LaNb6Sn6 (P6/mmm)
functional: r2SCAN
E_form: -0.36 eV per atom

Rb3BrCl2 (Immm)
functional: r2SCAN+rVV10
density-of-states mass of conduction electrons: 0.41 m_e
NC (300 K): 6.6e+18 cm^-3
CB1–CB2 separation: 1.88 eV
effective mass of holes: 3.9 m_e
density-of-states mass md* for holes: 7.3 m_e
effective valence band density of states (300 K): 4.9e+20 cm^-3

Ba2UTiS6 (barium uranium titanium sulfide) (C2/m)
functional: r2SCAN+rVV10
occupation n_5p per Ba atom: 6.0
mean energy of the filled barium 5p states measured from the Fermi level: -13.43 eV
occupation n_6d per U atom: 2.8
occupation n_5f per U atom: 2.9
mean energy of the filled uranium 5f states measured from the Fermi level: -1.72 eV
occupation n_3d per Ti atom: 2.7

AgCrZrSe4 (silver chromium zirconium selenide) (Imma)
functional: r2SCAN
mean atoms-in-molecules (AIM) basin volume for Ag: 23.0 Å3
mean atoms-in-molecules (AIM) basin volume for Cr: 11.2 Å3
mean atoms-in-molecules (AIM) basin volume for Zr: 13.6 Å3
mean atoms-in-molecules (AIM) basin volume for Se: 29.6 Å3

La2ScCrS6 (lanthanum scandium chromium sulfide) (P2_1/c)
functional: r2SCAN shifted to the HSE06 gap
n(589 nm) at 17° from the a axis: 3.05
principal refractive index at 589 nm (axis inclined 51° to c): 3.11
refractive index n along [010] at λ = 589 nm: 3.24

TiOSCl6 (P-1)
functional: r2SCAN+U+rVV10
electron effective mass at 18° from [111]: 4.8 m_e
electron effective mass me* (17° off the b-axis): 7.2 m_e
electron effective mass at 18° from [10−1]: 9.9 m_e

6H-perovskite NaBa3Ir2O9
functional: r2SCAN shifted to the HSE06 gap
calculated blueshift of the absorption onset from the bandgap: 0.09 eV
lowest photon energy with direct absorption coefficient α_dir ≥ 10 μm⁻¹: 1.33 eV
absorption coefficient at 589 nm from direct transitions: 19 per μm
η_max of an ideal 0.5 μm thick solar cell (direct transitions only): 29.5 %

intermetallic Ta6Mo5Co (Immm)
functional: r2SCAN
mean atoms-in-molecules (AIM) basin volume for Ta: 15.3 Å3
mean atoms-in-molecules (AIM) basin volume for Mo: 17.7 Å3
mean atoms-in-molecules (AIM) basin volume for Co: 15.1 Å3

Cu2MoO4 (copper molybdenum oxide) (Fddd)
functional: HSE06
calculated bandgap: 2.06 eV

C10H18O4Sn2 (P-1)
functional: r2SCAN+rVV10
second-order elastic constant C24: -10.7 GPa
second-order elastic constant C25: 0.2 GPa
second-order elastic constant C26: 2.2 GPa
second-order elastic constant C34: -3.8 GPa
second-order elastic constant C35: 4.2 GPa
second-order elastic constant C36: 3.4 GPa

Y2PdGe (yttrium palladium germanide) (Amm2)
functional: r2SCAN
Bader partial charge averaged over Y sites: 1.66 e
Bader partial charge averaged over Pd sites: -1.66 e
Bader partial charge averaged over Ge sites: -1.66 e

Sc6SnAs2Te3 (C2/m)
functional: r2SCAN
ε2^inter(0.5 eV): 13
ε2^inter(0.75 eV): 6.9
ε2^inter(1 eV): 9.6
ε2^inter(1.25 eV): 12
ε2^inter(1.5 eV): 12
ε2^inter(2 eV): 10

InTiMoO6 (indium titanium molybdenum oxide) (P4_2nm)
functional: r2SCAN+U
modulus of the titanium nuclear quadrupole coupling e²Qq/h: 25.8 MHz
frequency of the uppermost Ti NQR line: 4.99 MHz
electric field gradient Vzz at Mo: -3.76 ×10²¹ V/m²
quadrupole asymmetry parameter for molybdenum: 0.96
modulus of the molybdenum nuclear quadrupole coupling e²Qq/h: 2.00 MHz
frequency of the uppermost Mo NQR line: 0.532 MHz

ZnV4(PO4)6 (P-1)
functional: r2SCAN+U
dNN(P–O): 1.48 angstrom
dNN(V–O): 1.81 angstrom
dNN(Zn–O): 2.01 angstrom

intermetallic CaAu2In5 (Immm)
functional: r2SCAN
PDOS(EF) of calcium 3d orbitals per eV per atom of Ca: 0.19
PDOS(EF) of gold 5d orbitals per eV per atom of Au: 0.061
PDOS(EF) of indium 5s orbitals per eV per atom of In: 0.092
PDOS(EF) of indium 5p orbitals per eV per atom of In: 0.27

BaMo(PO4)2 (P-1)
functional: GW (G₀W₀@r2SCAN)
calculated bandgap: 2.31 eV

Ac3Cu2MnO9 (P-3m1)
functional: r2SCAN+U shifted to the HSE06 gap
RI (long-wavelength limit): 3.54
ion-clamped dielectric constant: 12.5
index of refraction n for 589 nm light: 2.45
long-wavelength Δn: 1.202
optical birefringence at 589 nm: 2.700
lowest photon energy with direct absorption coefficient α_dir ≥ 1 μm⁻¹: 1.14 eV

Ca2Pt4AgGa3 (P-4m2)
functional: r2SCAN
remark: metallic, and in good metals electrons carry most of the heat
bulk/shear modulus ratio: 3.95
speed of sound (longitudinal): 3.88 km/s
transverse elastic wave velocity vt: 1.69 km/s
average acoustic velocity: 1.90 km/s
θ_Debye: 213 K
minimum lattice thermal conductivity κ_min: 0.57 W/m-K

BaCuF4 (barium copper fluoride) (Cmc2_1)
functional: HSE06
calculated Eg (direct): 4.52 eV

Ac2AlRhO6 (actinium aluminum rhodium oxide) (Fm-3m)
functional: r2SCAN
electron effective mass m*: 0.77 m_e

Na3AgBr4 (sodium silver bromide) (Pm-3m)
functional: r2SCAN+rVV10
volume per atom: 24.9 Å3/atom

C10H9O3N2Cl·H2O (P1)
functional: r2SCAN+rVV10
E_form: -0.35 eV per atom

Sc4NiRh2Zn (R-3m)
functional: r2SCAN
mean atoms-in-molecules (AIM) basin volume for Sc: 10.8 Å3
mean atoms-in-molecules (AIM) basin volume for Ni: 19.7 Å3
mean atoms-in-molecules (AIM) basin volume for Rh: 26.1 Å3
mean atoms-in-molecules (AIM) basin volume for Zn: 19.6 Å3

YZn3Sb3 (P63/mmc)
functional: r2SCAN+rVV10
volume per atom: 25.8 Å3/atom

CaPd6Ge4 (calcium palladium germanide) (P-6m2)
functional: r2SCAN
rigidity modulus: 45.2 GPa
Young's modulus of elasticity: 123 GPa
Poisson's ratio σ: 0.36
density ρ: 8.92 g/cm3
bulk modulus: 142 GPa
elastic anisotropy index Aᵁ: 0.17

intermetallic Y2ZnGa2 (C2/m)
functional: r2SCAN
second-order elastic constant C46: 3.7 GPa

CsNaPH (P3m1)
functional: r2SCAN+rVV10
calculated bandgap: 1.51 eV

CuAu7 (Fm-3m)
functional: r2SCAN
E_form: 0.01 eV per atom

intermetallic La2FeCo (R3m)
functional: r2SCAN+rVV10
local magnetic moment on Fe: 2.42 Bohr magnetons
local magnetic moment on Co: 1.35 Bohr magnetons

intermetallic MnFeGa (Pnma)
functional: r2SCAN
bulk modulus K: 125 GPa

intermetallic CuSnBi (F-43m)
functional: r2SCAN
bulk modulus K: 67 GPa

tin(II) metaphosphate (C222_1)
functional: r2SCAN
hull distance: 30 meV/atom
crystal binding energy relative to isolated atoms: 5.11 eV per atom
density ρ: 3.12 g/cm3
formation enthalpy with spin-orbit coupling: -2.102 eV per atom
measured: SnP2O6 (amorphous): density = 3.38 g/cm³ (296 K)